Simulation summary

In experiments on Al2O3 (C2/m), the band gap is 7.4 eV (θ). With DFT (LDA), we obtain for theta-aluminum(III) oxide a calculated E_gap of 4.56 eV. With PBE0@PBE, we obtain for In2PAs(11-20) surface [P3m1, No. 156] (8.4 Å film) a calculated E_gap of 2.55 eV. Calculations on a nanosheet of In3Ga3Se5Te [Cm, No. 8] (1 layer) with PBE0@PBE yield a calculated E_gap of 3.05 eV. Experimentally, HfO2 (phase not stated) has a band gap of 5.6 eV (approximate, gate dielectric). Calculations on tetragonal hafnium(IV) oxide(100) surface (7.1 Å film) with HSE06@PBE yield a calculated E_gap of 5.52 eV.